At the r2SCAN+rVV10 shifted to the HSE06 gap level, trigonal Fr2PaCl6 (#164) shows a refractive index in the long-wavelength limit of 1.70, a high-frequency dielectric constant of 2.90, a refractive index at 589 nm of 1.72, a long-wavelength birefringence of 0.015, a Δn(589 nm) of 0.016 and a V_d of 50.

At the r2SCAN+U shifted to the HSE06 gap level, monoclinic K3Ba2UO6 (#12) shows a refractive index in the long-wavelength limit of 1.82, a high-frequency dielectric constant of 3.31, a refractive index at 589 nm of 1.85, a long-wavelength birefringence of 0.061, a Δn(589 nm) of 0.067 and a V_d of 34.